DFT results

With r2SCAN+rVV10, we obtain for HfCp(NMe2)3 adsorbed on bare RuAl(110) (coverage 1.00 per nm², intact) (remark: partly dissociated, with a bond stretched by over 18%; at best metastable, as a reacted form is lower in r2SCAN+rVV10) a largest change in Hf–N bond distance upon adsorption of 0.114 Å and a largest change in d(C–C) from the free to the adsorbed molecule of 0.106 Å.